Calculated properties

| formula | space group | case | functional | remark | result |
|---|---|---|---|---|---|
| CoAgCl3 | - | neutral V_{Cl} defect (site 1 of 3) in a sheet, 20-atom cell | HSE06 | not the ground state | total spin moment per cell 11 Bohr magnetons; largest local spin magnetic moment μ_spin 2.517 Bohr magnetons |
| YTeO | Cmce | - | r2SCAN | - | V/N 20.8 Å³/atom |